{"compound": "monoclinic ordered In0.5Al0.25Ga0.25N", "space_group": "No. 6", "method": "SevenNet-0 (machine-learned potential)", "mixing enthalpy with respect to Pm InGaN2 and Pm InAlN2 [meV per atom]": -0.489}